Formula	System	Method	Remark	Cu 2p3/2 binding energy (referenced to the Fermi level, calibrated to one measured line) [eV]	Cu 2p3/2 core-level shift with respect to the substrate line [eV]
bare (100)-oriented copper surface	surface Cu atom (bonded to 8 Cu, and to Cl of the adsorbate; 0.1 Å above the adsorbate-free surface's top heavy atom; one of 6 alike) beside reacted Si2Cl6 (split into Cl5Si2 (on Cu) and Cl (on Cu)), areal coverage of 0.99 per square nanometer	RPBE ΔSCF on r2SCAN+rVV10 geometries	its lab check passed, but had no case like this; other products may be lower	932.48	-0.33